{"formula": "pristine Cu(100)", "case": "reaction [C4H9S]* + HfCl4 → Cl* + [C4H9S]HfCl3 at a full inhibitor layer of butanethiol (bound by BuSH → C4H9S* + ½ H2; 5.9 per nm²), less one molecule per cell,, surface cell area 1.01 nm²", "xc": "r2SCAN+rVV10", "remark": "the reference layer relaxed to a lower form", "Bader charge of the reacting Cu atom at the transition state [e]": 0.19, "Bader charge of the reacting S atom at the transition state [e]": -0.58, "Bader charge of the reacting Hf atom at the transition state [e]": 2.28, "Bader charge of the reacting Cl atom at the transition state [e]": -0.65}